Relaxed structures from a DFT study of interstitial O near the interface of orthorhombic Hf0.5Zr0.5O2(100) on amorphous Al2O3

They can include metastable forms and reference structures, such as a clean host or a free molecule. Learned potentials proposed many of the starting structures, and made any amorphous part.

A periodic cell (Al54Hf25O182Zr25, charge -1, net moment 1 μB), relaxed in r2SCAN:
286
Lattice="11.3069 0 0 0.0483 11.343 0 0 0 24.4208" pbc="T T T"
O 7.116 3.955 0.014
O 6.198 1.595 0.071
O 1.379 3.409 0.141
O 3.625 8.187 0.103
O 7.512 8.702 0.127
O 4.489 10.79 0.093
O 4.697 4.48 0.211
O 8.62 6.115 0.154
O 10.088 10.077 0.405
O 9.004 2.172 0.503
O 11.13 6.442 0.515
O 1.81 10.988 0.535
Zr 6.433 11.094 0.928
Zr 4.143 6.391 1.045
Zr 1.915 1.654 1.123
Zr 8.869 4.243 1.139
Zr 11.108 8.31 1.238
Hf 5.545 3.04 1.445
Hf 1.081 5.063 1.408
Hf 9.884 0.615 1.547
Hf 7.552 7.207 1.501
Hf 3.259 9.735 1.452
O 3.792 1.822 1.786
O 8.174 10.951 1.965
O 10.659 4.036 2.062
O 1.561 8.594 2.063
O 5.938 6.15 2.214
O 9.446 7.914 2.417
O 0.425 1.132 2.491
O 7.316 3.404 2.541
O 2.804 5.633 2.517
O 5.102 10.206 2.46
O 6.071 1.214 2.689
O 3.879 7.992 2.718
O 1.642 3.391 2.768
O 8.379 5.663 2.788
O 10.582 10.267 2.869
O 0.384 6.408 3.088
O 7.104 8.533 3.101
O 2.659 10.929 3.123
O 9.405 1.76 3.215
O 4.885 3.929 3.207
Zr 4.361 0.637 3.718
Zr 8.811 9.654 3.709
Zr 11.161 2.886 3.777
Zr 2.128 7.429 3.784
Zr 6.599 5.124 3.861
Hf 7.567 1.837 4.065
Hf 3.083 4.082 4.105
Hf 9.892 6.366 4.068
Hf 5.337 8.656 4.08
Hf 0.818 10.893 4.099
O 3.182 2.017 4.613
O 0.954 8.856 4.64
O 7.727 11.114 4.617
O 10.018 4.334 4.651
O 5.45 6.614 4.678
O 0.158 1.275 5.128
O 2.424 5.82 5.117
O 9.229 8.092 5.088
O 4.7 10.39 5.116
O 6.953 3.523 5.173
O 5.813 1.299 5.363
O 1.325 3.547 5.4
O 8.109 5.826 5.369
O 3.567 8.127 5.368
O 10.379 10.367 5.44
O 8.853 2.011 5.824
O 4.363 4.286 5.825
O 11.141 6.56 5.805
O 6.641 8.848 5.79
O 2.1 11.078 5.83
Zr 1.961 1.784 6.41
Zr 8.766 4.077 6.41
Zr 4.246 6.364 6.404
Zr 11.022 8.629 6.411
Zr 6.526 10.901 6.392
Hf 9.993 0.609 6.733
Hf 5.509 2.872 6.74
Hf 0.981 5.143 6.721
Hf 7.788 7.418 6.702
Hf 3.278 9.697 6.738
O 6.108 6.243 7.226
O 3.8 1.708 7.286
O 10.603 3.974 7.292
O 1.557 8.578 7.283
O 8.332 10.813 7.308
O 0.471 1.102 7.737
O 2.752 5.655 7.695
O 7.278 3.404 7.751
O 9.546 7.939 7.764
O 5.069 10.198 7.79
O 6.162 1.151 8.032
O 8.481 5.663 7.979
O 3.929 7.951 7.983
O 10.659 10.198 8.046
O 1.63 3.386 8.055
O 0.4 6.279 8.447
O 7.185 8.502 8.424
O 9.417 1.768 8.482
O 4.914 3.973 8.478
O 2.7 10.8 8.493
Zr 6.659 5.154 9.007
Zr 2.146 7.386 9.011
Zr 4.403 0.584 9.053
Zr 11.127 2.864 9.062
Zr 8.85 9.698 9.108
Hf 0.842 10.805 9.311
Hf 7.624 1.849 9.418
Hf 3.119 4.006 9.367
Hf 9.912 6.379 9.358
Hf 5.417 8.578 9.392
O 5.4 6.533 9.792
O 3.195 1.968 9.931
O 0.946 8.803 9.911
O 10.067 4.353 9.992
O 7.728 11.178 9.956
O 2.491 5.738 10.219
O 0.199 1.185 10.306
O 7.051 3.588 10.338
O 9.346 8.097 10.423
O 8.084 5.893 10.543
O 4.774 10.327 10.477
O 3.564 8.066 10.631
O 5.75 1.356 10.714
O 1.31 3.498 10.743
O 10.313 10.429 10.654
O 6.87 8.894 10.956
O 8.899 2.002 11.176
O 4.399 4.215 11.208
O 11.148 6.586 11.182
O 2.146 10.926 11.182
Zr 1.872 1.561 11.539
Zr 4.155 6.265 11.603
Zr 8.628 4.157 11.668
Zr 11.074 8.743 11.687
Zr 6.526 10.853 11.705
Hf 0.793 5.051 11.959
Hf 7.934 7.414 11.979
Hf 3.433 9.528 12.091
Hf 10.011 0.606 12.191
Hf 5.32 2.715 12.241
O 5.955 6.846 12.299
O 10.454 4.088 12.676
O 2.441 5.834 12.715
O 1.562 8.529 12.722
O 8.441 10.687 12.713
O 3.409 1.98 12.761
O 0.377 1.638 12.946
O 7.099 3.354 12.968
O 8.324 5.696 13.094
O 5.272 9.706 13.057
O 11.183 10.37 13.104
O 6.013 0.892 13.221
O 9.727 8.111 13.2
O 3.845 7.673 13.359
Al 5.621 7.832 13.847
O 7.391 8.208 13.855
O 2.935 10.464 13.891
O 9.414 1.97 13.957
Al 10.965 2.966 13.989
O 1.375 3.841 13.965
Al 2.166 7.109 13.965
Al 8.583 9.527 14.101
Al 2.885 2.85 14.226
O 4.415 3.751 14.181
Al 1.255 9.959 14.169
O 0.374 6.362 14.298
Al 7.905 2.75 14.398
Al 7.719 5.822 14.753
O 5.935 6.094 14.767
Al 6.27 0.372 14.873
Al 10.335 7.487 14.938
O 1.885 8.464 15.143
Al 4.493 5.168 15.191
Al 4.086 9.903 15.156
O 7.601 10.568 15.235
O 2.774 5.813 15.35
O 8.072 4.189 15.423
Al 0.963 5.009 15.386
O 9.754 9.264 15.441
O 2.305 1.911 15.483
O 6.92 1.851 15.504
O 5.216 8.525 15.473
O 10.791 3.922 15.591
O 0.765 10.824 15.694
O 8.981 6.635 15.766
O 4.954 11.318 15.847
O 0.246 7.917 16.329
Al 1.656 0.774 16.544
Al 9.356 4.032 16.655
Al 10.994 9.794 16.68
O 3.134 9.927 16.656
Al 8.268 10.287 16.855
O 4.452 4.891 16.951
Al 6.101 8.164 16.985
Al 2.038 8.598 16.995
Al 7.321 1.98 17.195
O 9.075 2.344 17.224
O 1.164 5.227 17.225
O 7.825 8.646 17.338
O 6.645 6.469 17.405
Al 2.921 5.669 17.464
O 9.83 10.889 17.481
Al 4.297 10.995 17.554
O 7.343 0.283 17.738
Al 8.544 6.917 17.682
O 0.485 1.364 17.758
O 3.044 7.39 17.78
O 2.807 0.687 17.904
O 6.464 3.224 17.94
Al 5.949 4.867 17.897
O 5.31 9.412 17.924
O 8.978 5.108 18.003
Al 10.117 1.209 18.137
O 0.793 9.408 18.101
O 10.307 7.203 18.337
Al 0.214 5.886 18.593
O 5.085 0.286 19.012
Al 1.643 1.097 19.208
O 3.103 5.35 19.293
Al 0.07 8.384 19.394
Al 6.921 0.083 19.452
O 1.207 7.008 19.523
Al 4.998 9.22 19.617
O 10.145 2.107 19.72
O 5.857 4.963 19.66
O 7.969 6.837 19.726
O 1.651 2.852 19.753
O 10.842 4.742 19.765
Al 3.052 7.253 19.753
O 4.983 7.479 19.858
O 3.235 9.211 19.897
Al 9.036 5.152 19.956
O 8.723 0.156 20.12
O 0.533 11.276 20.127
Al 3.035 3.886 20.233
O 9.84 8.934 20.2
O 6.785 1.636 20.336
O 4.439 2.847 20.297
O 8.115 3.712 20.322
Al 6.3 6.475 20.341
O 6.426 9.996 20.349
Al 4.475 1.093 20.44
Al 0.041 3.188 20.383
Al 6.263 3.389 20.419
O 2.796 0.562 20.53
Al 8.572 1.97 20.63
Al 10.236 10.635 20.706
Al 2.057 10.27 20.774
O 0.845 8.955 21.03
Al 8.901 7.715 21.146
O 9.315 6.009 21.566
O 3.048 7.166 21.813
O 2.504 4.292 21.932
O 5.034 0.311 21.969
O 0.181 2.751 22.1
O 6.417 6.269 22.078
O 7.748 8.72 22.061
Al 6.347 10.297 22.096
O 6.192 3.533 22.247
O 8.71 2.07 22.404
O 0.465 6.352 22.449
Al 0.272 8.111 22.44
O 2.788 10.116 22.444
O 10.281 10.569 22.457
Al 2.128 5.899 22.639
O 5.301 8.907 22.558
Al 3.595 8.562 22.791
Al 1.765 2.97 22.89
O 9.869 7.985 22.938
Al 3.663 0.158 23.096
Al 6.588 7.791 23.12
Al 7.236 2.501 23.34
Al 10.054 6.002 23.293
O 2.728 1.606 23.38
Al 10.167 2.462 23.418
Al 6.044 4.986 23.389
Al 8.858 9.588 23.425
O 7.442 10.879 23.392
O 10.03 4.222 23.764
Al 0.258 10.678 23.835
O 0.825 8.935 23.856
O 11.155 1.1 24.228
O 5.92 6.687 24.332
O 2.42 5.839 24.371

A periodic cell (Al54Hf25O182Zr25), relaxed in HSE06:
286
Lattice="11.3069 0 0 0.0483 11.343 0 0 0 24.4208" pbc="T T T"
O 7.112 3.963 0.046
O 6.197 1.605 0.089
O 3.619 8.176 0.122
O 7.556 8.664 0.1
O 4.476 10.784 0.091
O 1.384 3.39 0.173
O 4.704 4.499 0.227
O 8.629 6.104 0.175
O 10.079 10.072 0.4
O 8.987 2.191 0.508
O 11.137 6.46 0.513
O 1.803 10.99 0.521
Zr 6.406 11.123 0.939
Zr 1.907 1.635 1.134
Zr 4.147 6.385 1.058
Zr 8.864 4.249 1.152
Zr 11.101 8.31 1.234
Hf 1.075 5.066 1.421
Hf 5.535 3.051 1.463
Hf 7.556 7.215 1.507
Hf 3.244 9.739 1.461
Hf 9.866 0.621 1.556
O 3.773 1.836 1.802
O 8.147 10.966 1.962
O 10.643 4.066 2.086
O 1.532 8.624 2.078
O 5.924 6.193 2.235
O 9.444 7.932 2.424
O 0.41 1.153 2.493
O 2.79 5.656 2.524
O 5.08 10.231 2.463
O 7.298 3.426 2.561
O 6.048 1.232 2.704
O 3.849 8.016 2.739
O 1.617 3.414 2.791
O 8.359 5.678 2.801
O 10.544 10.305 2.885
O 0.372 6.437 3.09
O 7.092 8.559 3.098
O 2.642 10.965 3.115
O 9.391 1.788 3.214
O 4.873 3.966 3.21
Zr 4.339 0.649 3.723
Zr 8.782 9.668 3.707
Zr 11.139 2.904 3.78
Zr 2.104 7.444 3.788
Zr 6.58 5.143 3.864
Hf 7.554 1.856 4.075
Hf 3.066 4.099 4.113
Hf 9.877 6.384 4.076
Hf 5.321 8.665 4.088
Hf 0.797 10.909 4.105
O 3.186 2.038 4.632
O 7.728 11.133 4.635
O 10.015 4.357 4.672
O 5.446 6.633 4.703
O 0.953 8.878 4.66
O 0.148 1.298 5.126
O 2.408 5.842 5.117
O 9.213 8.118 5.091
O 4.689 10.407 5.116
O 6.935 3.549 5.18
O 5.806 1.311 5.373
O 1.313 3.563 5.411
O 8.093 5.847 5.381
O 3.555 8.14 5.389
O 10.381 10.384 5.454
O 8.843 2.05 5.824
O 4.349 4.321 5.832
O 11.127 6.596 5.809
O 6.627 8.88 5.8
O 2.093 11.11 5.835
Zr 1.942 1.802 6.407
Zr 8.741 4.1 6.41
Zr 4.22 6.38 6.406
Zr 11.001 8.647 6.408
Zr 6.502 10.916 6.39
Hf 9.97 0.632 6.728
Hf 5.484 2.889 6.74
Hf 0.952 5.16 6.722
Hf 7.759 7.44 6.715
Hf 3.248 9.712 6.749
O 3.769 1.745 7.309
O 10.569 4.011 7.31
O 6.072 6.291 7.253
O 1.52 8.621 7.315
O 8.304 10.849 7.322
O 0.445 1.133 7.732
O 2.717 5.69 7.69
O 7.251 3.434 7.753
O 9.516 7.976 7.772
O 5.038 10.225 7.796
O 6.129 1.172 8.034
O 8.445 5.693 7.986
O 3.885 7.976 8.012
O 10.634 10.222 8.046
O 1.596 3.409 8.053
O 9.395 1.795 8.481
O 4.894 4.01 8.475
O 0.372 6.322 8.453
O 7.162 8.539 8.458
O 2.679 10.83 8.512
Zr 11.099 2.882 9.047
Zr 6.622 5.18 9.002
Zr 2.115 7.396 9.012
Zr 4.378 0.596 9.05
Zr 8.834 9.735 9.091
Hf 0.812 10.822 9.308
Hf 7.59 1.871 9.412
Hf 3.096 4.011 9.358
Hf 9.877 6.415 9.358
Hf 5.378 8.598 9.409
O 5.373 6.555 9.821
O 3.183 1.976 9.946
O 10.08 4.401 10.006
O 0.947 8.826 9.958
O 7.707 11.193 9.984
O 2.464 5.746 10.208
O 0.188 1.205 10.297
O 7.019 3.617 10.332
O 9.3 8.14 10.443
O 8.054 5.918 10.536
O 4.725 10.349 10.508
O 10.296 10.444 10.631
O 5.731 1.365 10.71
O 1.291 3.498 10.714
O 3.521 8.073 10.682
O 6.768 8.918 11.013
O 8.877 2.064 11.143
O 4.358 4.237 11.205
O 11.114 6.642 11.195
O 2.098 10.936 11.249
Zr 1.854 1.582 11.532
Zr 8.6 4.193 11.645
Zr 4.117 6.272 11.609
Zr 11.049 8.769 11.671
Zr 6.478 10.881 11.703
Hf 0.757 5.053 11.896
Hf 7.874 7.443 11.972
Hf 3.366 9.53 12.142
Hf 9.957 0.65 12.153
Hf 5.314 2.748 12.236
O 5.904 6.843 12.333
O 10.415 4.127 12.656
O 2.368 5.892 12.676
O 8.395 10.717 12.698
O 3.382 1.993 12.775
O 0.355 1.648 12.925
O 1.478 8.547 12.902
O 7.097 3.398 12.955
O 8.317 5.742 13.079
O 11.072 10.425 13.07
O 6.037 0.941 13.21
O 9.698 8.172 13.21
O 5.153 9.807 13.181
O 3.812 7.673 13.438
O 7.359 8.256 13.831
O 9.398 1.991 13.908
Al 10.943 2.99 13.938
O 1.345 3.877 13.852
Al 5.613 7.775 13.902
Al 2.149 7.056 14.009
O 2.829 10.395 13.971
O 4.457 3.794 14.099
Al 8.566 9.567 14.096
Al 1.107 10.116 14.143
Al 2.889 2.967 14.175
Al 7.909 2.783 14.375
O 0.352 6.35 14.431
Al 7.758 5.835 14.752
O 5.972 6.087 14.796
Al 10.316 7.532 14.819
Al 6.312 0.413 14.858
Al 4.196 9.929 15.046
Al 4.541 5.138 15.205
O 7.62 10.598 15.241
O 2.809 5.707 15.313
O 0.542 8.674 15.322
O 8.129 4.21 15.401
Al 0.994 4.945 15.394
O 6.956 1.884 15.503
O 5.265 8.521 15.497
O 9.714 9.317 15.537
O 2.361 2.279 15.613
O 10.83 3.867 15.584
O 1.791 8.04 15.591
O 0.784 11.141 15.632
O 9.019 6.686 15.734
O 4.929 0.021 15.802
Al 1.671 1.042 16.526
Al 9.392 4.019 16.646
O 3.226 9.911 16.571
Al 11.093 10.003 16.577
Al 8.361 10.265 16.835
O 4.501 4.858 16.958
Al 6.148 8.171 17.002
Al 7.361 1.971 17.198
O 9.107 2.353 17.235
O 1.204 5.234 17.22
Al 2.342 8.649 17.278
O 6.687 6.471 17.415
O 7.859 8.65 17.366
Al 2.969 5.595 17.508
O 9.907 10.945 17.493
Al 4.339 11.027 17.495
O 7.405 0.27 17.728
Al 8.588 6.918 17.674
O 2.795 0.663 17.844
O 0.512 1.487 17.793
O 3.236 7.296 17.847
O 6.516 3.226 17.929
Al 6.002 4.863 17.907
O 0.769 9.226 17.884
O 5.33 9.418 17.924
O 9.021 5.106 17.983
Al 10.15 1.251 18.165
O 10.369 7.175 18.258
Al 0.236 5.853 18.586
O 5.107 0.337 18.951
Al 1.672 1.081 19.199
O 3.115 5.292 19.335
Al 0.066 8.341 19.333
Al 6.935 0.079 19.431
O 1.255 7.002 19.459
Al 4.997 9.202 19.602
O 5.886 4.956 19.67
O 8.007 6.813 19.727
O 10.166 2.08 19.769
O 1.677 2.813 19.814
O 10.868 4.719 19.762
Al 3.099 7.175 19.803
O 3.196 9.182 19.753
O 5.008 7.481 19.929
Al 9.056 5.135 19.958
O 0.558 11.197 20.025
O 8.73 0.135 20.131
O 9.859 8.9 20.162
O 6.795 1.623 20.342
O 4.464 2.829 20.334
O 8.138 3.692 20.323
Al 3.053 3.845 20.293
O 6.382 10.024 20.348
Al 4.51 1.073 20.428
Al 0.06 3.173 20.411
Al 6.288 3.382 20.449
Al 6.34 6.464 20.359
O 2.827 0.508 20.484
Al 8.579 1.945 20.654
Al 2.073 10.227 20.739
Al 10.251 10.601 20.676
O 0.854 8.92 20.984
Al 8.923 7.701 21.155
O 9.342 5.993 21.566
O 3.059 7.154 21.815
O 5.027 0.304 21.973
O 2.506 4.283 21.969
O 7.753 8.729 22.031
O 0.182 2.753 22.128
O 6.458 6.263 22.093
Al 6.341 10.293 22.103
O 6.223 3.54 22.271
O 8.713 2.065 22.423
O 0.477 6.362 22.45
Al 0.272 8.121 22.424
O 2.818 10.076 22.398
O 10.309 10.551 22.43
O 5.315 8.894 22.574
Al 2.129 5.896 22.663
Al 3.617 8.541 22.816
Al 1.76 2.964 22.921
O 9.867 7.981 22.909
Al 3.65 0.139 23.087
Al 6.613 7.786 23.121
Al 10.064 6 23.301
O 2.708 1.583 23.379
Al 7.258 2.511 23.377
Al 10.164 2.469 23.436
Al 6.061 4.994 23.41
Al 8.852 9.582 23.417
O 7.424 10.861 23.413
O 10.037 4.226 23.79
O 0.814 8.939 23.848
Al 0.239 10.676 23.837
O 11.129 1.093 24.242
O 5.919 6.692 24.337
O 2.424 5.831 24.387

A periodic cell (Al54Hf25O182Zr25, charge -1, net moment 1 μB), relaxed in HSE06:
286
Lattice="11.3069 0 0 0.0483 11.343 0 0 0 24.4208" pbc="T T T"
O 7.11 3.957 0.041
O 6.197 1.6 0.086
O 3.614 8.171 0.116
O 7.548 8.662 0.104
O 4.474 10.785 0.1
O 1.372 3.385 0.172
O 4.702 4.495 0.228
O 8.624 6.097 0.168
O 10.078 10.063 0.398
O 9.001 2.187 0.522
O 11.132 6.449 0.518
O 1.801 10.983 0.522
Zr 6.41 11.114 0.938
Zr 1.908 1.631 1.133
Zr 4.144 6.384 1.058
Zr 8.866 4.242 1.15
Zr 11.103 8.302 1.23
Hf 1.074 5.06 1.425
Hf 5.537 3.044 1.463
Hf 7.556 7.205 1.504
Hf 3.245 9.73 1.459
Hf 9.871 0.609 1.555
O 3.774 1.833 1.796
O 8.15 10.958 1.958
O 10.643 4.059 2.086
O 1.535 8.611 2.076
O 5.928 6.178 2.231
O 9.449 7.92 2.419
O 0.415 1.141 2.489
O 2.796 5.644 2.525
O 5.087 10.217 2.458
O 7.303 3.415 2.556
O 6.05 1.223 2.699
O 3.854 8.003 2.729
O 1.621 3.404 2.788
O 8.364 5.668 2.796
O 10.547 10.292 2.883
O 0.382 6.422 3.092
O 7.098 8.55 3.088
O 2.647 10.955 3.109
O 9.398 1.776 3.213
O 4.879 3.954 3.209
Zr 4.345 0.638 3.721
Zr 8.787 9.652 3.706
Zr 11.146 2.89 3.781
Zr 2.112 7.434 3.789
Zr 6.589 5.131 3.863
Hf 7.561 1.845 4.073
Hf 3.073 4.088 4.114
Hf 9.887 6.368 4.075
Hf 5.329 8.655 4.081
Hf 0.803 10.896 4.104
O 3.193 2.028 4.622
O 7.74 11.124 4.624
O 10.024 4.342 4.667
O 5.456 6.623 4.694
O 0.963 8.865 4.657
O 0.155 1.285 5.119
O 2.417 5.832 5.119
O 9.224 8.103 5.083
O 4.695 10.395 5.102
O 6.944 3.536 5.174
O 5.815 1.298 5.366
O 1.323 3.551 5.408
O 8.107 5.828 5.372
O 3.564 8.127 5.375
O 10.395 10.368 5.455
O 8.851 2.035 5.819
O 4.357 4.309 5.826
O 11.138 6.58 5.805
O 6.643 8.869 5.773
O 2.104 11.102 5.817
Zr 1.948 1.79 6.406
Zr 8.755 4.085 6.412
Zr 4.234 6.368 6.404
Zr 11.008 8.633 6.418
Zr 6.516 10.903 6.387
Hf 9.975 0.614 6.734
Hf 5.496 2.878 6.739
Hf 0.969 5.149 6.727
Hf 7.773 7.425 6.702
Hf 3.258 9.704 6.735
O 6.087 6.267 7.235
O 3.779 1.738 7.293
O 10.586 4.001 7.301
O 1.531 8.611 7.31
O 8.312 10.834 7.313
O 0.455 1.117 7.719
O 7.263 3.423 7.741
O 2.737 5.679 7.697
O 9.527 7.953 7.758
O 5.047 10.217 7.764
O 6.141 1.164 8.027
O 8.458 5.679 7.98
O 3.903 7.966 7.987
O 1.611 3.399 8.053
O 10.632 10.207 8.056
O 0.394 6.309 8.447
O 7.166 8.53 8.404
O 9.41 1.79 8.468
O 4.906 3.992 8.474
O 2.687 10.828 8.478
Zr 4.388 0.591 9.04
Zr 6.642 5.163 9
Zr 2.136 7.39 9.013
Zr 11.114 2.866 9.052
Zr 8.821 9.705 9.112
Hf 0.832 10.803 9.303
Hf 7.616 1.858 9.414
Hf 3.111 3.998 9.371
Hf 9.903 6.385 9.361
Hf 5.398 8.588 9.385
O 5.393 6.545 9.795
O 3.198 1.968 9.946
O 0.956 8.813 9.947
O 10.072 4.367 9.984
O 7.726 11.196 9.958
O 2.467 5.737 10.224
O 0.21 1.186 10.276
O 7.055 3.606 10.317
O 9.346 8.108 10.415
O 4.76 10.341 10.435
O 8.08 5.898 10.537
O 3.538 8.072 10.64
O 10.29 10.434 10.65
O 5.745 1.367 10.7
O 1.305 3.485 10.717
O 6.883 8.921 10.916
O 8.909 2.032 11.153
O 4.376 4.231 11.203
O 11.141 6.607 11.2
O 2.14 10.93 11.186
Zr 1.85 1.55 11.534
Zr 8.623 4.158 11.649
Zr 4.14 6.283 11.6
Zr 11.07 8.764 11.679
Zr 6.474 10.867 11.678
Hf 0.825 5.051 11.917
Hf 7.897 7.428 11.954
Hf 3.392 9.524 12.141
Hf 9.989 0.596 12.194
Hf 5.295 2.722 12.237
O 5.941 6.856 12.293
O 10.44 4.139 12.645
O 2.433 5.864 12.719
O 8.372 10.741 12.725
O 3.363 2.001 12.77
O 0.344 1.659 12.912
O 7.09 3.35 12.943
O 1.483 8.482 12.874
O 5.263 9.683 12.943
O 8.332 5.717 13.085
O 11.179 10.393 13.06
O 5.924 0.898 13.206
O 9.672 8.136 13.164
O 3.846 7.665 13.332
O 1.345 3.87 13.849
Al 5.593 7.867 13.835
O 7.36 8.221 13.842
O 9.393 1.994 13.93
Al 10.935 2.995 13.93
O 2.865 10.393 13.936
Al 2.218 7.091 14.05
O 4.455 3.763 14.131
Al 8.421 9.619 14.116
Al 2.878 2.952 14.18
Al 1.148 9.836 14.253
Al 7.87 2.732 14.379
O 0.441 6.322 14.426
Al 10.301 7.315 14.648
Al 7.702 5.821 14.731
O 5.937 6.101 14.764
Al 6.101 0.379 14.871
Al 4.538 5.134 15.209
O 2.232 8.371 15.341
O 11.26 8.685 15.31
Al 3.857 9.769 15.309
O 7.351 10.524 15.275
O 8.073 4.185 15.392
Al 1.026 4.907 15.406
O 2.808 5.691 15.354
O 6.885 1.825 15.489
O 5.173 8.528 15.478
O 9.555 9.793 15.475
O 2.283 2.294 15.604
O 10.807 3.895 15.571
O 9.007 6.674 15.683
O 0.878 11.028 15.688
O 4.77 11.322 15.814
Al 1.688 1.018 16.538
Al 9.358 4.019 16.621
Al 11.023 10.037 16.591
Al 8.303 10.319 16.822
O 3.136 9.963 16.914
O 4.513 4.875 16.968
Al 6.157 8.207 16.95
Al 2.2 8.565 17.119
Al 7.332 1.972 17.176
O 9.087 2.346 17.203
O 1.195 5.22 17.233
O 7.891 8.649 17.309
O 6.686 6.492 17.38
Al 2.967 5.595 17.505
O 9.869 10.943 17.602
Al 4.314 11.098 17.569
O 7.374 0.294 17.749
Al 8.573 6.915 17.657
O 0.499 1.461 17.786
O 2.845 0.851 17.878
O 6.5 3.225 17.92
Al 6.021 4.876 17.895
O 3.128 7.305 17.854
O 0.678 9.145 17.851
O 5.389 9.438 17.925
O 8.95 5.09 17.961
Al 10.136 1.262 18.157
O 10.328 7.113 18.303
Al 0.236 5.83 18.607
O 5.107 0.338 19.006
Al 1.666 1.104 19.208
O 3.105 5.295 19.334
Al 11.34 8.315 19.331
Al 6.927 0.076 19.46
O 1.216 6.977 19.514
Al 4.999 9.185 19.588
O 10.829 4.692 19.748
O 5.89 4.952 19.658
O 7.98 6.812 19.73
O 10.14 2.065 19.767
O 1.649 2.826 19.828
Al 3.068 7.2 19.792
Al 9.03 5.137 19.941
O 4.993 7.459 19.895
O 3.227 9.171 19.861
O 0.556 11.201 20.03
O 8.694 0.124 20.19
O 9.838 8.894 20.164
O 4.447 2.839 20.349
O 8.127 3.688 20.328
Al 3.035 3.854 20.291
O 6.777 1.628 20.365
Al 0.028 3.161 20.417
Al 6.275 3.383 20.445
Al 6.318 6.46 20.358
O 6.375 10.01 20.361
O 2.811 0.518 20.505
Al 4.491 1.084 20.461
Al 8.559 1.938 20.667
Al 10.243 10.596 20.67
Al 2.065 10.229 20.752
O 0.834 8.926 20.984
Al 8.905 7.693 21.148
O 9.33 5.988 21.558
O 3.048 7.147 21.827
O 5.016 0.305 21.994
O 2.491 4.281 21.974
O 7.744 8.717 22.039
O 0.165 2.743 22.131
O 6.435 6.262 22.093
Al 6.327 10.29 22.108
O 6.206 3.546 22.27
O 8.7 2.067 22.435
Al 0.262 8.114 22.418
O 2.788 10.085 22.427
O 10.306 10.54 22.429
O 0.466 6.354 22.456
O 5.303 8.892 22.582
Al 2.12 5.893 22.668
Al 3.601 8.543 22.805
Al 1.746 2.96 22.92
O 9.86 7.971 22.912
Al 3.635 0.136 23.103
Al 6.601 7.784 23.123
Al 10.055 5.995 23.294
O 2.701 1.586 23.386
Al 7.235 2.513 23.364
Al 10.155 2.462 23.445
Al 6.053 4.994 23.412
Al 8.848 9.573 23.413
O 7.419 10.854 23.414
O 10.031 4.222 23.787
O 0.808 8.925 23.847
Al 0.239 10.665 23.831
O 11.128 1.082 24.238
O 5.918 6.688 24.341
O 2.42 5.825 24.392
